r2SCAN run on Ta2Ru3Sn (space group Pmmm) finished: ρλ along the worst axis = 57.6 ×10⁻¹⁶ Ω m²
r2SCAN run on ordered Ba0.5Ca0.5Al (space group C2/m) finished: ρλ along the worst axis = 128 ×10⁻¹⁶ Ω m²
r2SCAN run on MnFe2Al3 (space group Pmmm) finished: ρλ along the worst axis = 25.0 ×10⁻¹⁶ Ω m²
r2SCAN run on Y3Fe2CoNi6 (space group R-3m) finished: ρλ along the worst axis = 28.3 ×10⁻¹⁶ Ω m², transport spin polarisation = 58 %
r2SCAN run on ordered Ba1.5Ca0.5Zn (space group P4/mmm) finished: ρλ along the worst axis = 52.4 ×10⁻¹⁶ Ω m²
r2SCAN+rVV10 run on Sr6PdN (space group C2/m) finished: ρλ along the worst axis = 58.8 ×10⁻¹⁶ Ω m²
r2SCAN run on Ba6AgAu2P (space group R3) finished: ρλ along the worst axis = 129 ×10⁻¹⁶ Ω m², transport spin polarisation = 28 %
r2SCAN run on NiPd5 (space group R32) finished: ρλ along the worst axis = 11.1 ×10⁻¹⁶ Ω m², transport spin polarisation = 34 %